Simulation summary

We ran harmonic transition-state theory on optB88-vdW//rev-vdW-DF2 on *CH$_{3}$N(CH)CH$_{2}$CH(CH$_{3}$)O → *CH$_{3}$N(C)CH$_{2}$CH(CH$_{3}$)O + *H over Ni(111) (remark: the same calculation in rev-vdW-DF2 missed its lab check on barriers) and found that its log10(k$_{1}$/s⁻¹), forward step, T = 200 °C is 12.5, its log10(k$_{1}$/s⁻¹), forward step, T = 300 °C is 12.6, its log10(k$_{1}$/s⁻¹), forward step, T = 400 °C is 12.7 and its 300 °C reverse rate constant per site at unit coverages, log10(k/s⁻¹) is 5.5. We ran harmonic transition-state theory on r2SCAN+rVV10//rev-vdW-DF2 on SiF$_{3}$N(CH$_{3}$)$_{2}$* → N(CH$_{3}$)$_{2}$* + SiF$_{3}$* on Si-terminated tetragonal WSi$_{2}$(112) (remark: the same calculation in rev-vdW-DF2 missed its lab check on barriers) and found that its log10(k$_{1}$/s⁻¹), forward step, T = 200 °C is 4.6, its log10(k$_{1}$/s⁻¹), forward step, T = 300 °C is 5.8, its log10(k$_{1}$/s⁻¹), forward step, T = 400 °C is 6.8, its 300 °C reverse rate constant per site at unit coverages, log10(k/s⁻¹) is -1.3 and its log10 of the reactive sticking coefficient at 300 °C is -3.9. When the dissociation step *CH$_{3}$CH(CH$_{3}$)NCCHNC(CH$_{3}$)CH$_{3}$ → *CH$_{3}$CH(CH$_{3}$)NCCH + *CH$_{3}$C(CH$_{3}$)N on the (100) facet of CoSi terminated by both Co and Si is calculated with harmonic transition-state theory on rev-vdW-DF2 (remark: this method missed its lab check on barriers; the barrier may be too low, as DFT didn't follow the whole path), the log10(k$_{1}$/s⁻¹), forward step, T = 200 °C is -1.3, the log10(k$_{1}$/s⁻¹), forward step, T = 300 °C is 1.3, the log10(k$_{1}$/s⁻¹), forward step, T = 400 °C is 3.1, the 300 °C reverse rate constant per site at unit coverages, log10(k/s⁻¹) is -2.0 and the log10 of the reactive sticking coefficient at 300 °C is 0.0. When the elementary step SiCl$_{2}$OCH(CH$_{2}$N(CH$_{3}$)$_{2}$)(CH$_{3}$)* → dmap* + SiCl$_{2}$* on NiSi(111) with Ni/Si termination (dmap: 1-dimethylamino-2-propoxide) is calculated with harmonic transition-state theory on optB88-vdW//rev-vdW-DF2 (remark: the same calculation in rev-vdW-DF2 missed its lab check on barriers), the log10(k$_{1}$/s⁻¹), forward step, T = 200 °C is 7.8, the log10(k$_{1}$/s⁻¹), forward step, T = 300 °C is 8.6, the log10(k$_{1}$/s⁻¹), forward step, T = 400 °C is 9.2 and the 300 °C reverse rate constant per site at unit coverages, log10(k/s⁻¹) is 5.6. When the reaction Ta(N(CH3)2)* + H* → Ta* + HN(CH3)2* on N-terminated ε-TaN(10-11) is calculated with harmonic transition-state theory on RPBE//rev-vdW-DF2 (remark: the saddle is only one stage's, and another may be higher; DFT didn't follow the whole path), the base-10 logarithm of the per-site forward rate constant in s⁻¹ at 200 °C and unit coverages is -18.0, the base-10 logarithm of the per-site forward rate constant in s⁻¹ at 300 °C and unit coverages is -12.8, the base-10 logarithm of the per-site forward rate constant in s⁻¹ at 400 °C and unit coverages is -9.1 and the 300 °C reverse rate constant per site at unit coverages, log10(k/s⁻¹) is 2.4. When *SiHCl → *SiCl + *H over W(110) is calculated with harmonic transition-state theory on optB88-vdW//rev-vdW-DF2 (remark: the same calculation in rev-vdW-DF2 missed its lab check on barriers), the log10(k$_{1}$/s⁻¹), forward step, T = 200 °C is 13.0, the log10(k$_{1}$/s⁻¹), forward step, T = 300 °C is 13.0, the log10(k$_{1}$/s⁻¹), forward step, T = 400 °C is 13.0 and the 300 °C reverse rate constant per site at unit coverages, log10(k/s⁻¹) is 9.0. We ran harmonic transition-state theory on rev-vdW-DF2 on the elementary step Al(CH$_{3}$CH(CH$_{2}$)CH$_{3}$)Cl* → CH$_{3}$CH(CH$_{2}$)CH$_{3}$* + AlCl* over CoAl(110) (Al/Co-terminated) (remark: this method missed its lab check on barriers) and found that its log10(k$_{1}$/s⁻¹), forward step, T = 200 °C is 7.9, its log10(k$_{1}$/s⁻¹), forward step, T = 300 °C is 8.6, its log10(k$_{1}$/s⁻¹), forward step, T = 400 °C is 9.1 and its 300 °C reverse rate constant per site at unit coverages, log10(k/s⁻¹) is 6.4. We ran harmonic transition-state theory on r2SCAN+rVV10//rev-vdW-DF2 on the reaction Co(Cp)* + H* → Co* + CpH* on Si-terminated CoSi2(111) (remark: the same calculation in rev-vdW-DF2 missed its lab check on barriers; the saddle is only one stage's, and another may be higher; DFT didn't follow the whole path) and found that its base-10 logarithm of the per-site forward rate constant in s⁻¹ at 200 °C and unit coverages is -8.6, its base-10 logarithm of the per-site forward rate constant in s⁻¹ at 300 °C and unit coverages is -4.9, its base-10 logarithm of the per-site forward rate constant in s⁻¹ at 400 °C and unit coverages is -2.3 and its 300 °C reverse rate constant per site at unit coverages, log10(k/s⁻¹) is 5.1. We ran harmonic transition-state theory on rev-vdW-DF2 on the reaction COOH* → CO2* + H* on Ru(0001) (remark: this method missed its lab check on barriers) and found that its log10(k$_{1}$/s⁻¹), forward step, T = 200 °C is 4.8, its log10(k$_{1}$/s⁻¹), forward step, T = 300 °C is 6.2, its log10(k$_{1}$/s⁻¹), forward step, T = 400 °C is 7.2 and its 300 °C reverse rate constant per site at unit coverages, log10(k/s⁻¹) is 3.9. When the reaction Al(CH3CH(CH2)CH3)2(CH2CHCH2)* → Al(CH3CH(CH2)CH3)2* + CH2CHCH2* on Al/Rh-terminated RhAl(110) is calculated with harmonic transition-state theory on optB88-vdW//rev-vdW-DF2 (remark: the same calculation in rev-vdW-DF2 missed its lab check on barriers; a bond is so stretched that an adsorbate may be little more than its pieces; the barrier may be far too high, as the path may not begin at the reactant's lowest pose; the path may not begin at the reactant's pose; no saddle was found on the path), the log10(k$_{1}$/s⁻¹), forward step, T = 200 °C is 8.5, the log10(k$_{1}$/s⁻¹), forward step, T = 300 °C is 9.3 and the log10(k$_{1}$/s⁻¹), forward step, T = 400 °C is 9.9. When the reaction SiH* → H* + Si* on Cu(111) is calculated with harmonic transition-state theory on r2SCAN+rVV10//rev-vdW-DF2 (remark: the same calculation in rev-vdW-DF2 missed its lab check on barriers), the log10(k$_{1}$/s⁻¹), forward step, T = 200 °C is 8.5, the log10(k$_{1}$/s⁻¹), forward step, T = 300 °C is 9.3, the log10(k$_{1}$/s⁻¹), forward step, T = 400 °C is 9.9 and the 300 °C reverse rate constant per site at unit coverages, log10(k/s⁻¹) is 11.0. When the reaction CH3OH* → CH2OH* + H* on Mo(110) precovered with 10.7 F per nm² (1.12 nm² cell) is calculated with harmonic transition-state theory on r2SCAN+rVV10//rev-vdW-DF2 (remark: the same calculation in rev-vdW-DF2 missed its lab check on clean surfaces' barriers; the layer rearranges into a lower form than its reference; the layer has a lower arrangement that the search missed; the barrier may be too high, as the path starts above the reactants' lowest state; counts from the reactant's rearranged layer; the top may be too high, as its layer is in a higher form than the reactant's), the log10(k$_{1}$/s⁻¹), forward step, T = 200 °C is 2.3, the log10(k$_{1}$/s⁻¹), forward step, T = 300 °C is 4.1 and the log10(k$_{1}$/s⁻¹), forward step, T = 400 °C is 5.4. When the reaction (EtCp)* → cyclo[C(CHCH3)CHCHCHCH]* + H* on Al/Ni-terminated NiAl(110) is calculated with harmonic transition-state theory on optB88-vdW//rev-vdW-DF2 (remark: the same calculation in rev-vdW-DF2 missed its lab check on barriers), the log10(k$_{1}$/s⁻¹), forward step, T = 200 °C is 5.5, the log10(k$_{1}$/s⁻¹), forward step, T = 300 °C is 6.8, the log10(k$_{1}$/s⁻¹), forward step, T = 400 °C is 7.7 and the 300 °C reverse rate constant per site at unit coverages, log10(k/s⁻¹) is 7.7. When the reaction SiI* + H* → HI* + Si* on Ru/Si-terminated CsCl-type RuSi(110) is calculated with harmonic transition-state theory on optB88-vdW//rev-vdW-DF2 (remark: the same calculation in rev-vdW-DF2 missed its lab check on barriers), the base-10 logarithm of the per-site forward rate constant in s⁻¹ at 200 °C and unit coverages is -2.2, the base-10 logarithm of the per-site forward rate constant in s⁻¹ at 300 °C and unit coverages is 0.5, the base-10 logarithm of the per-site forward rate constant in s⁻¹ at 400 °C and unit coverages is 2.4 and the 300 °C reverse rate constant per site at unit coverages, log10(k/s⁻¹) is 10.2. When the reaction MoBr2* → MoBr* + Br* on Mo/N-terminated β-Mo2N(001) is calculated with harmonic transition-state theory on optB88-vdW//rev-vdW-DF2 (remark: the same calculation in rev-vdW-DF2 missed its lab check on barriers), the log10(k$_{1}$/s⁻¹), forward step, T = 200 °C is 8.2, the log10(k$_{1}$/s⁻¹), forward step, T = 300 °C is 8.9, the log10(k$_{1}$/s⁻¹), forward step, T = 400 °C is 9.5 and the 300 °C reverse rate constant per site at unit coverages, log10(k/s⁻¹) is 9.5. When the reaction CH3N(CH2)CH3* → N(CH3)2* + CH2* on Al-terminated Al3Ta(110) is calculated with harmonic transition-state theory on RPBE//rev-vdW-DF2, the log10(k$_{1}$/s⁻¹), forward step, T = 200 °C is -1.3, the log10(k$_{1}$/s⁻¹), forward step, T = 300 °C is 1.4, the log10(k$_{1}$/s⁻¹), forward step, T = 400 °C is 3.3 and the 300 °C reverse rate constant per site at unit coverages, log10(k/s⁻¹) is -3.2. When the elementary step RuO$_{3}$(OH)* + * → RuO$_{3}$* + OH* on Al-terminated RuAl(100) is calculated with harmonic transition-state theory on rev-vdW-DF2 (remark: this method missed its lab check on barriers), the log10(k$_{1}$/s⁻¹), forward step, T = 200 °C is 9.7, the log10(k$_{1}$/s⁻¹), forward step, T = 300 °C is 10.3, the log10(k$_{1}$/s⁻¹), forward step, T = 400 °C is 10.7 and the 300 °C reverse rate constant per site at unit coverages, log10(k/s⁻¹) is 10.1. When the reaction Rh(acac)(cod)* → Rh(cyclo[CH2CH2CHCHCH2CHCHCH])(acac)* + H* on Rh(111) precovered with 10.2 H per nm² (1.57 nm² cell, acac: acetylacetonate, cod: 1,5-cyclooctadiene) is calculated with harmonic transition-state theory on rev-vdW-DF2 (remark: this method missed its lab check on clean surfaces' barriers; may be too fast, as any rise to the separated fragments isn't counted), the log10(k$_{1}$/s⁻¹), forward step, T = 200 °C is 4.6, the log10(k$_{1}$/s⁻¹), forward step, T = 300 °C is 6.0 and the log10(k$_{1}$/s⁻¹), forward step, T = 400 °C is 7.0. We ran harmonic transition-state theory on RPBE//rev-vdW-DF2 on dissociation of cyclo[CH$_{2}$CH$_{2}$CH$_{2}$CH$_{2}$CH$_{2}$]* into cyclo[CH$_{2}$CH$_{2}$CH$_{2}$CH$_{2}$CH]* and H* on the Ni-terminated (100) slab of δ-Ni$_{2}$Si (b < a < c) and found that its log10(k$_{1}$/s⁻¹), forward step, T = 200 °C is 2.0, its log10(k$_{1}$/s⁻¹), forward step, T = 300 °C is 3.8, its log10(k$_{1}$/s⁻¹), forward step, T = 400 °C is 5.0, its 300 °C reverse rate constant per site at unit coverages, log10(k/s⁻¹) is 8.9 and its log10 of the reactive sticking coefficient at 300 °C is -13.3. When the reaction Mo((CH3)3CN)2(N(CH3)2)2* → Mo((CH3)3CN)2(CH3NCH2)(N(CH3)2)* + H* on Si-terminated Mo3Si(110) is calculated with harmonic transition-state theory on rev-vdW-DF2 (remark: this method missed its lab check on barriers), the log10(k$_{1}$/s⁻¹), forward step, T = 200 °C is 5.9, the log10(k$_{1}$/s⁻¹), forward step, T = 300 °C is 7.2, the log10(k$_{1}$/s⁻¹), forward step, T = 400 °C is 8.1, the 300 °C reverse rate constant per site at unit coverages, log10(k/s⁻¹) is 8.8 and the log10 of the reactive sticking coefficient at 300 °C is 0.0. When the reaction SiF2* → SiF* + F* on Si-terminated MnP-type RhSi(011) (axes b < a < c) is calculated with harmonic transition-state theory on r2SCAN+rVV10//rev-vdW-DF2 (remark: the same calculation in rev-vdW-DF2 missed its lab check on barriers), the log10(k$_{1}$/s⁻¹), forward step, T = 200 °C is 6.5, the log10(k$_{1}$/s⁻¹), forward step, T = 300 °C is 7.6, the log10(k$_{1}$/s⁻¹), forward step, T = 400 °C is 8.3, the 300 °C reverse rate constant per site at unit coverages, log10(k/s⁻¹) is 9.0 and the log10 of the reactive sticking coefficient at 300 °C is 0.0. We ran harmonic transition-state theory on RPBE//rev-vdW-DF2 on the decomposition of the PO adsorbate to O and P adatoms on silicon-terminated NiSi$_{2}$(111) and found that its log10(k$_{1}$/s⁻¹), forward step, T = 200 °C is 5.7, its log10(k$_{1}$/s⁻¹), forward step, T = 300 °C is 7.1, its log10(k$_{1}$/s⁻¹), forward step, T = 400 °C is 8.0 and its 300 °C reverse rate constant per site at unit coverages, log10(k/s⁻¹) is 6.3. We ran harmonic transition-state theory on r2SCAN+rVV10//rev-vdW-DF2 on the reaction CHCOH* → CHCO* + H* on Co(0001) (remark: the same calculation in rev-vdW-DF2 missed its lab check on barriers) and found that its log10(k$_{1}$/s⁻¹), forward step, T = 200 °C is 4.6, its log10(k$_{1}$/s⁻¹), forward step, T = 300 °C is 6.1, its log10(k$_{1}$/s⁻¹), forward step, T = 400 °C is 7.2, its 300 °C reverse rate constant per site at unit coverages, log10(k/s⁻¹) is 2.3 and its log10 of the reactive sticking coefficient at 300 °C is 0.0. When CH$_{2}$CH* dissociation to C$_{2}$H$_{2}$* + H* over the hexagonal MoSi$_{2}$(10$\bar{1}$1) surface with Si termination is calculated with harmonic transition-state theory on rev-vdW-DF2 (remark: this method missed its lab check on barriers; the saddle has no imaginary mode on a rigid slab; the barrier may be too low, as DFT didn't follow the whole path), the log10(k$_{1}$/s⁻¹), forward step, T = 200 °C is 6.0, the log10(k$_{1}$/s⁻¹), forward step, T = 300 °C is 7.2, the log10(k$_{1}$/s⁻¹), forward step, T = 400 °C is 8.0 and the 300 °C reverse rate constant per site at unit coverages, log10(k/s⁻¹) is 5.1.